Compound  Space group  System  Functional  Remark  (1+/0) level relative to the valence band maximum [eV]  (1+/0) level's depth below the conduction band minimum [eV]  lab value
zinc-blende GaP  F-43m  Sn on Ga's site  HSE06 hybrid DFT  further charges may be stable  2.23  0.03  GaP (zincblende, F-43m): defect level below the conduction band = 0.072 eV (for Sn, donor, Ga site), defect level below the conduction band = 65 meV, or 0.065 eV (for Sn, donor)